Relaxed structures from a DFT study of these cases:
- Sb in place of one Si atom in the top plane of the Ni/Si-terminated NiSi(010) surface; axes b < a < c
- Sb in place of one Si atom 1.6 Å below the Ni/Si-terminated NiSi(010) surface; axes b < a < c
- Sb in place of one Si atom 3.3 Å below the Ni/Si-terminated NiSi(010) surface; axes b < a < c
- Sb in place of one Si atom 5.0 Å below the Ni/Si-terminated NiSi(010) surface; axes b < a < c

They can include metastable forms, forms that only their symmetry keeps from distorting, and reference structures, such as a clean host or a free molecule. Many lattices were held, and may come from another functional. Learned potentials proposed many of the starting structures, and made any amorphous part.

A slab (28 Ni, 1 Sb and 27 Si atoms), relaxed in rev-vdW-DF2 with the first 16 atoms held:
56
Lattice="7.6088 0 0 -0.6272 7.5829 0 0 0 23.6" pbc="T T F"
Ni 6.301 1.15 5.5
Ni 0.941 2.583 5.5
Si 3.208 2.787 5.5
Si 6.317 3.427 5.5
Ni 2.183 4.942 5.5
Ni 4.431 6.374 5.5
Si 6.699 6.578 5.5
Si 2.199 7.218 5.5
Si 4.782 0.365 7.181
Si 0.283 1.005 7.181
Ni 2.55 1.209 7.181
Ni 4.799 2.641 7.181
Si 0.664 4.156 7.181
Si 3.774 4.796 7.181
Ni 6.041 5 7.181
Ni 0.681 6.433 7.181
Si 3.196 2.788 8.841
Si 6.321 3.414 8.836
Si 6.682 6.588 8.829
Si 2.208 7.211 8.838
Ni 6.288 1.142 8.87
Ni 0.93 2.571 8.877
Ni 2.176 4.933 8.874
Ni 4.42 6.365 8.871
Si 4.771 0.37 10.531
Si 0.281 0.981 10.53
Ni 2.555 1.205 10.528
Ni 4.801 2.649 10.528
Si 0.64 4.158 10.522
Si 3.783 4.777 10.525
Ni 6.049 5.003 10.511
Ni 0.679 6.439 10.5
Ni 6.298 1.146 12.196
Ni 0.929 2.574 12.178
Si 3.195 2.794 12.199
Si 6.314 3.429 12.212
Ni 2.171 4.932 12.162
Ni 4.432 6.366 12.178
Si 6.701 6.575 12.207
Si 2.198 7.202 12.199
Si 4.795 0.372 13.861
Si 0.296 0.951 13.875
Ni 2.563 1.203 13.854
Ni 4.775 2.654 13.876
Si 0.661 4.167 13.856
Si 3.777 4.805 13.86
Ni 6.053 4.996 13.868
Ni 0.691 6.442 13.86
Ni 6.287 1.114 15.395
Ni 0.92 2.538 15.383
Ni 2.145 4.937 15.409
Ni 4.364 6.363 15.415
Si 3.163 2.876 15.511
Si 6.392 3.378 15.496
Si 2.278 7.225 15.506
Sb 6.828 6.463 16.077

A slab (28 Ni, 1 Sb and 27 Si atoms), relaxed in rev-vdW-DF2 with the first 16 atoms held:
56
Lattice="7.6088 0 0 -0.6272 7.5829 0 0 0 23.6" pbc="T T F"
Ni 6.301 1.15 5.5
Ni 0.941 2.583 5.5
Si 3.208 2.787 5.5
Si 6.317 3.427 5.5
Ni 2.183 4.942 5.5
Ni 4.431 6.374 5.5
Si 6.699 6.578 5.5
Si 2.199 7.218 5.5
Si 4.782 0.365 7.181
Si 0.283 1.005 7.181
Ni 2.55 1.209 7.181
Ni 4.799 2.641 7.181
Si 0.664 4.156 7.181
Si 3.774 4.796 7.181
Ni 6.041 5 7.181
Ni 0.681 6.433 7.181
Si 3.202 2.785 8.842
Si 6.32 3.412 8.839
Si 6.681 6.586 8.831
Si 2.208 7.213 8.843
Ni 6.291 1.141 8.874
Ni 0.935 2.576 8.872
Ni 2.174 4.93 8.871
Ni 4.418 6.362 8.875
Si 4.758 0.368 10.533
Si 0.308 0.988 10.513
Ni 2.565 1.221 10.542
Ni 4.796 2.647 10.544
Si 0.643 4.151 10.533
Si 3.766 4.755 10.526
Ni 6.045 4.995 10.51
Ni 0.679 6.432 10.501
Ni 6.346 1.166 12.134
Ni 4.419 6.318 12.125
Ni 0.934 2.582 12.21
Si 6.31 3.442 12.218
Ni 2.163 4.932 12.193
Si 6.694 6.574 12.194
Si 2.137 7.206 12.206
Si 3.203 2.792 12.257
Si 0.276 1.016 13.932
Ni 2.51 1.193 13.941
Si 0.646 4.164 13.895
Si 3.751 4.857 13.913
Ni 6.051 5.012 13.895
Ni 0.636 6.441 13.894
Ni 4.789 2.787 13.955
Sb 4.875 0.339 14.055
Ni 0.925 2.603 15.481
Ni 2.108 4.921 15.469
Si 3.16 2.905 15.573
Si 6.404 3.503 15.64
Ni 6.488 1.188 15.685
Ni 4.425 6.142 15.695
Si 6.715 6.602 15.668
Si 2.106 7.159 15.711

A slab (28 Ni, 1 Sb and 27 Si atoms), relaxed in rev-vdW-DF2 with the first 16 atoms held:
56
Lattice="7.6088 0 0 -0.6272 7.5829 0 0 0 23.6" pbc="T T F"
Ni 6.301 1.15 5.5
Ni 0.941 2.583 5.5
Si 3.208 2.787 5.5
Si 6.317 3.427 5.5
Ni 2.183 4.942 5.5
Ni 4.431 6.374 5.5
Si 6.699 6.578 5.5
Si 2.199 7.218 5.5
Si 4.782 0.365 7.181
Si 0.283 1.005 7.181
Ni 2.55 1.209 7.181
Ni 4.799 2.641 7.181
Si 0.664 4.156 7.181
Si 3.774 4.796 7.181
Ni 6.041 5 7.181
Ni 0.681 6.433 7.181
Si 3.186 2.778 8.835
Si 6.318 3.41 8.834
Si 6.699 6.58 8.846
Ni 6.292 1.133 8.871
Ni 0.927 2.573 8.882
Ni 2.169 4.938 8.862
Ni 4.425 6.365 8.862
Si 2.197 7.218 8.851
Si 4.757 0.354 10.53
Si 0.285 0.997 10.532
Ni 4.78 2.635 10.503
Si 0.641 4.189 10.513
Si 3.769 4.746 10.494
Ni 6.047 4.992 10.499
Ni 2.559 1.21 10.558
Ni 0.697 6.462 10.553
Ni 6.262 1.16 12.138
Ni 0.932 2.607 12.129
Ni 4.409 6.275 12.083
Si 6.263 3.41 12.187
Ni 2.185 4.927 12.171
Si 6.638 6.645 12.165
Si 3.238 2.789 12.26
Si 2.318 7.224 12.266
Si 0.58 4.228 13.733
Si 0.21 1.045 13.84
Ni 2.503 1.21 13.818
Ni 5.988 5.079 13.781
Ni 0.604 6.493 13.826
Ni 4.806 2.664 13.939
Si 3.76 4.974 13.963
Ni 4.414 7.501 14.179
Si 2.437 7.037 15.203
Ni 0.845 2.655 15.283
Ni 2.013 4.887 15.336
Si 6.375 6.747 15.345
Si 3.056 2.898 15.407
Ni 6.395 1.363 15.592
Si 6.434 3.636 15.55
Sb 4.301 1.12 16.862

A slab (28 Ni, 1 Sb and 27 Si atoms), relaxed in rev-vdW-DF2 with the first 16 atoms held:
56
Lattice="7.6088 0 0 -0.6272 7.5829 0 0 0 23.6" pbc="T T F"
Ni 6.301 1.15 5.5
Ni 0.941 2.583 5.5
Si 3.208 2.787 5.5
Si 6.317 3.427 5.5
Ni 2.183 4.942 5.5
Ni 4.431 6.374 5.5
Si 6.699 6.578 5.5
Si 2.199 7.218 5.5
Si 4.782 0.365 7.181
Si 0.283 1.005 7.181
Ni 2.55 1.209 7.181
Ni 4.799 2.641 7.181
Si 0.664 4.156 7.181
Si 3.774 4.796 7.181
Ni 6.041 5 7.181
Ni 0.681 6.433 7.181
Si 3.194 2.792 8.838
Si 6.34 3.434 8.833
Si 6.696 6.58 8.847
Si 2.207 7.177 8.82
Ni 6.297 1.142 8.862
Ni 0.925 2.575 8.892
Ni 2.164 4.917 8.89
Ni 4.432 6.367 8.86
Ni 4.863 2.655 10.448
Si 4.781 0.359 10.535
Si 0.245 0.979 10.548
Ni 2.524 1.136 10.455
Si 3.778 4.86 10.529
Si 0.626 4.167 10.563
Ni 6.043 5.019 10.554
Ni 0.664 6.44 10.561
Ni 0.789 2.571 12.222
Ni 2.162 4.996 12.237
Ni 4.416 6.399 12.249
Ni 6.277 1.133 12.252
Sb 3.218 2.709 12.293
Si 6.266 3.438 12.27
Si 6.69 6.577 12.268
Si 2.18 7.236 12.279
Si 0.641 4.163 13.939
Ni 0.654 6.434 13.947
Si 4.825 0.352 14.027
Si 0.265 0.999 13.975
Si 3.777 4.904 14.017
Ni 6.043 5.008 13.958
Ni 2.552 1.102 14.109
Ni 4.859 2.664 14.124
Ni 0.921 2.564 15.507
Ni 2.128 4.888 15.527
Ni 6.32 1.123 15.576
Ni 4.433 6.36 15.612
Si 3.164 2.859 15.655
Si 6.435 3.442 15.668
Si 6.7 6.628 15.651
Si 2.263 7.123 15.699

A slab (28 Ni, 1 Sb and 27 Si atoms), relaxed in rev-vdW-DF2 with the first 16 atoms held:
56
Lattice="7.6088 0 0 -0.6272 7.5829 0 0 0 23.6" pbc="T T F"
Ni 6.301 1.15 5.5
Ni 0.941 2.583 5.5
Si 3.208 2.787 5.5
Si 6.317 3.427 5.5
Ni 2.183 4.942 5.5
Ni 4.431 6.374 5.5
Si 6.699 6.578 5.5
Si 2.199 7.218 5.5
Si 4.782 0.365 7.181
Si 0.283 1.005 7.181
Ni 2.55 1.209 7.181
Ni 4.799 2.641 7.181
Si 0.664 4.156 7.181
Si 3.774 4.796 7.181
Ni 6.041 5 7.181
Ni 0.681 6.433 7.181
Ni 0.929 2.51 8.807
Si 6.231 3.417 8.845
Ni 2.236 4.975 8.821
Ni 6.276 1.146 8.903
Si 3.206 2.776 8.859
Ni 4.416 6.389 8.907
Si 6.681 6.596 8.867
Si 2.196 7.252 8.867
Si 4.764 0.371 10.592
Si 0.253 1.035 10.598
Ni 2.555 1.228 10.599
Ni 4.762 2.658 10.596
Sb 0.712 4.147 10.617
Si 3.745 4.813 10.605
Ni 5.976 5.021 10.59
Ni 0.669 6.58 10.585
Ni 6.271 1.147 12.283
Si 3.207 2.769 12.345
Si 6.213 3.414 12.349
Ni 4.42 6.392 12.276
Si 6.683 6.603 12.297
Si 2.197 7.251 12.32
Ni 0.928 2.5 12.42
Ni 2.251 4.973 12.409
Si 4.794 0.363 14.012
Si 0.255 0.975 14.032
Ni 2.55 1.184 14.024
Ni 4.777 2.637 14.033
Si 0.648 4.173 14.025
Si 3.821 4.81 14.046
Ni 6.062 5.012 13.99
Ni 0.661 6.449 13.99
Ni 0.902 2.557 15.549
Ni 2.16 4.926 15.548
Ni 6.271 1.125 15.588
Si 3.149 2.856 15.647
Ni 4.421 6.365 15.585
Si 6.372 3.407 15.66
Si 6.679 6.642 15.688
Si 2.273 7.185 15.654
